DFT results

GdZr₆TaO₁₆ (space group P1) | r²SCAN (remark: the magnetic order is undecided) | magnetic moment per atom 0.3 μB per atom
MgSnS₂ (space group R-3m) | r2SCAN+rVV10 | E_f -1.0 eV atom⁻¹
CoTi₃TaO₁₀ (space group P-1) | r2SCAN+U | magnetic moment per atom 0.0 μB per atom
α-sodium molybdate, (310) facet | r²SCAN | E_surf 0.7 J m⁻²